Calculated properties

| Formula | Space group | Method | Result |
|---|---|---|---|
| LuScIn2N4 | R-3m, no. 166 | PET-OMat-S+D3(BJ) (machine-learned potential) | elastic constant C44 79.31 GPa; Poisson's ratio (Hill average) 0.271; longitudinal speed of sound in a polycrystal 6.096 km/s; transverse speed of sound in a polycrystal 3.417 km/s; elastic Debye temperature 488.8 K |
| CdAs2PbO6 | R3, no. 146 | SevenNet-l3i5 (machine-learned potential) | elastic constant C44 1.57 GPa; Poisson's ratio (Hill average) 0.374; longitudinal speed of sound in a polycrystal 2.523 km/s; transverse speed of sound in a polycrystal 1.131 km/s; elastic Debye temperature 145.5 K |
| InAlPAs | P3m1, no. 156 | PET-OMAD-S (machine-learned potential) | elastic constant C44 27.00 GPa; Poisson's ratio (Hill average) 0.289; Vickers hardness (empirical estimate) 4.794 GPa; longitudinal speed of sound in a polycrystal 5.008 km/s; transverse speed of sound in a polycrystal 2.729 km/s; elastic Debye temperature 313.6 K |
| HgZn3STe3 | P3m1, no. 156 | MACE-MPA-0 (machine-learned potential) | elastic constant C44 15.32 GPa; Poisson's ratio (Hill average) 0.332; longitudinal speed of sound in a polycrystal 3.365 km/s; transverse speed of sound in a polycrystal 1.686 km/s; elastic Debye temperature 182.9 K |